Computed values

We ran HSE06 on GeW17Se36 [P-6m2] and found that its computed bandgap energy is 0.4 eV.

When CuGa<sub>3</sub>P<sub>2</sub>Se<sub>2</sub> [P-4m2, tetragonal] is calculated with r2SCAN, the volume per atom is 21 Å3/atom.

When the (21-30) LiCu<sub>2</sub>Sn surface [P6<sub>3</sub>/mmc, hexagonal] is calculated with r2SCAN, the surface formation energy is 1.0 J/m^2.

We ran r2SCAN on the (110) Nb<sub>5</sub>Sb<sub>4</sub> surface [I4/m, tetragonal] and found that its surface formation energy is 0.7 J/m^2.

We ran r²SCAN+rVV10 on ZnBeSi<sub>2</sub>N<sub>4</sub> [Pc, monoclinic] and found that its modulus of elasticity in shear is 151 GPa and its Young modulus is 369 GPa.

When RbTl<sub>2</sub>In<sub>2</sub> [I4/mmm, tetragonal] is calculated with r²SCAN+rVV10, the E<sub>form</sub> is -0.2 eV/atom.

When tetragonal Fe<sub>3</sub>B [I-4, tetragonal] is calculated with r2SCAN, the mass per unit volume is 7.50 g/cm³, the energy relative to the most stable decomposition products is 38 meV atom⁻¹, the cohesive energy of the solid is 5.19 eV/atom and the D(E<sub>F</sub>) is 0.50 per eV per atom. As measured, Fe3B (I-4) has a density of 7.3 g/cm³ (tetragonal).

We ran r²SCAN+rVV10, against HSE06's band edges on a Bi dopant on an As site (Bi<sub>As</sub>) in As<sub>4</sub>S<sub>5</sub> [P2<sub>1</sub>/m, monoclinic] and found that its donor level below the CBM is 2.37 eV and its deepest defect level measured from the nearest band edge is 0.16 eV.

We ran r2SCAN on the (001) BaCu<sub>3</sub>O<sub>4</sub> surface [Cmmm, orthorhombic] and found that its r²SCAN ΔE<sub>ads</sub>(H) is -0.44 eV, its r²SCAN ΔE<sub>ads</sub>(S) is 0.67 eV and its r2SCAN adsorption energy of H relative to that of S is -1.11 eV.

When TiV<sub>3</sub> [P4/nmm, tetragonal] is calculated with r2SCAN, the mass per unit volume is 5.66 g/cm³, the energy relative to the most stable decomposition products is 25 meV atom⁻¹, the cohesive energy of the solid is 4.66 eV/atom and the D(E<sub>F</sub>) is 1.22 per eV per atom.

We ran r2SCAN on the (210) Nb<sub>6</sub>OsPt surface [Pm-3, cubic] and found that its surface formation energy is 2.8 J/m^2.

When SnSb<sub>3</sub> [R-3m, rhombohedral] is calculated with r²SCAN+rVV10, the computed bandgap energy is 0.0 eV.

We ran r2SCAN on Sr<sub>7</sub>PbMn<sub>4</sub>Sb<sub>4</sub>O<sub>24</sub> [I-4, tetragonal] and found that its mass per unit volume is 6.35 g/cm³, its energy relative to the most stable decomposition products is 9 meV atom⁻¹ and its cohesive energy of the solid is 5.04 eV/atom.

When BaBi<sub>2</sub>O<sub>4</sub> [C2/m, monoclinic] is calculated with HSE06, the computed minimum direct band gap is 3.91 eV and the computed band gap including spin-orbit coupling is 3.78 eV.

We ran r2SCAN on the (221) Zr<sub>2</sub>AlSi<sub>2</sub> surface [P4/mbm, tetragonal] and found that its surface formation energy is 1.4 J/m^2.

When the (11-2) Sr<sub>3</sub>MgGe<sub>2</sub>O<sub>8</sub> surface [C2/c, monoclinic] is calculated with r2SCAN, the surface formation energy is 1.1 J/m^2.